crystal & theory & remark & result \\
\hline
Fm-3m Cu(110) on P42/mnm IrO2(100) & r2SCAN+rVV10 & - & work of separation 2.49 J/m²; shortest distance across 1.91 Å; contact potential -1.71 eV \\
cubic HfN(100)/cubic TiRu(110) junction & r2SCAN+rVV10 & - & work of separation 3.37 J/m²; shortest distance across 2.25 Å; contact potential -2.33 eV \\
cubic KBr(100)/anti-K2NiF4-type Ca$_4$Bi$_2$O(001) junction, lattice match 2 & r2SCAN+rVV10 & - & work of separation 0.403 J/m²; shortest distance across 2.98 Å; interface dipole -1.69 eV \\
α-Al(100)/NaCl-type NaH(100) junction & r2SCAN+rVV10 & this method failed a lab check: work of separation & work of separation 0.401 J/m² \\
cubic ZrN(100)/hexagonal SrAs(10$\bar{1}$0) junction & r2SCAN+rVV10 & this method failed a lab check: work of separation & work of separation 1.24 J/m² \\
tetragonal MoSi$_2$(101)/cubic BeSe(110) junction & r2SCAN+rVV10 & this method failed a lab check: work of separation & work of separation 0.854 J/m² \\
B1 LiF(100)/cubic Li$_2$S(111) junction & r2SCAN+rVV10 & - & work of separation 0.354 J/m²; shortest distance across 1.92 Å; interface dipole -0.482 eV \\
P6/mmm TiB2(0001) on Fm-3m Cu(111), fit 3 & r2SCAN+rVV10 & - & work of separation 4.34 J/m²; shortest distance across 2.42 Å; contact potential -0.0583 eV \\
P-3m1 Ti2O(10-10) on Pm-3m BaSnO3(100) & r2SCAN+rVV10 & this method failed a lab check: work of separation & work of separation 4.00 J/m² \\
tetragonal MgF$_2$(100)/cubic LaAlO$_3$(110) junction, lattice match 2 & r2SCAN+rVV10 & - & work of separation 1.86 J/m²; shortest distance across 1.93 Å; interface dipole 0.713 eV \\
TiO$_2$(100) [P4$_2$/mnm]/monoclinic YNbO$_4$(010) junction & r2SCAN+rVV10 & - & work of separation 0.681 J/m²; shortest distance across 1.94 Å; interface dipole 0.419 eV \\
hexagonal Yb$_3$Si$_5$(10$\bar{1}$0)/trigonal InSiTe$_3$(0001) junction & r2SCAN+rVV10 & this method failed a lab check: work of separation & work of separation 0.753 J/m² \\